First-principles data

Q: What does LDA give for TiPtS2Te2 (space group P2/m) (remark: doubtful: it relaxed to a cell whose proportions differ from the given one's by over 8%)?
A: The DOS within ~0.2 eV of EF is 0.439 states/eV per atom.

Q: What does MS2 give for SrPtGa2Sn (space group I4mm) (at 10 GPa)?
A: The DOS within ~0.2 eV of EF is 0.354 states/eV per atom.